Simulation summary

palladium thiophosphate (Pd₃P₂S₈) (P3̄m1, no. 164), (0001) surface, outermost layer S, subsurface P, from the bulk band edges; r²SCAN+rVV10; ionization potential: 6.54 eV
PdRhNb₆ (100) surface (Pm3̄, no. 200), outermost layer Nb, subsurface Nb₂Pd; r²SCAN; work function: 3.78 eV